First-principles data

At the DFT (PBEsol) level, In2GaSe3 in P-3m1 shows a computed band gap of 0.00 eV. At the DFT (PBE) level, SrCa3Hg2Sn2 in P-4m2, tetragonal (+3% uniaxial strain along [001]) shows a mean transverse strain of -0.542 %.